Calculated properties

1. Cd4Te2SSe (space group Cm): HSE06 hybrid DFT calculated band gap 1.38 eV